compound, symmetry, case, theory, remark, result
ordered Mg0.875Zn0.125O, "Cm, No. 8", "neutral oxygen monovacancy (site 2 of 8), 32-atom cell, from the pure elements", vdW-DF-cx, doubtful: it includes the strain energy of another functional's geometry, formation energy 5.6 eV
CoCu2Ni3, "P4mm, No. 99", -, HSE06 hybrid DFT, -, mean density of states in a window of roughly ±0.2 eV centred on E_F 0.320 states/eV per atom; spin polarisation in the vicinity of the Fermi level -34.09 %